DFT results

r²SCAN predicts that the (0001) Zn3NiTi2O9 surface [P3c1] (non-spin-polarized) (remark: may be polar) has a surface energy γ of 1.6 J/m².
the bands' velocities (r2SCAN, with PBEsol's spin-orbit correction) gives In2AsTe [R-3m] (spin-orbit: if heavy) a Drude plasma frequency from r2SCAN, SOC-corrected where applicable of 5.81 eV.